[a mean-field microkinetic model on rev-vdW-DF2 (worse than guessing on published processes)] thermal ALD of CuAl2 on Al/Cu-terminated θ-CuAl2(101) from Cu(hfac)2, then AlI3, then H2, doses: 10 Pa for 2 s then 100 Pa for 10 s then 100 Pa for 10 s, with 5 s purges, hfac: hexafluoroacetylacetonate (remark: this model missed its lab check; the precursor already loosens a ligand as it lands; the model has no sink for the precursor's carbon, so any that stays limits growth; saturation is unsure, as dense layers rebuild the surface; no growth of CuAl2, with solid C favoured; that may be false, as this functional puts deposition too far uphill): net Al GPC at 300 °C = 0.00 atoms/nm², net Cu GPC at 300 °C = 0.00 atoms/nm²
[a mean-field microkinetic model on optB88-vdW//rev-vdW-DF2 (worse than guessing on published processes)] thermal ALD of Ni2Al3 on Al-terminated Ni2Al3(10-11) from Ni(dmap)2, then Al(CH3)3, then H2, doses: 10 Pa for 2 s then 100 Pa for 10 s then 100 Pa for 10 s, with 5 s purges, dmap: 1-dimethylamino-2-propoxide (remark: this model missed its lab check; growth from the precursor alone may be false; the precursor already loosens a ligand as it lands; the model has no sink for the precursor's carbon, so any that stays limits growth; saturation is unsure, as dense layers rebuild the surface; growth, with solid C favoured; the co-reactant alone keeps depositing its own metal; not yet steady): net Al GPC at 400 °C = 10 atoms/nm², net Ni GPC at 400 °C = 6.3 atoms/nm²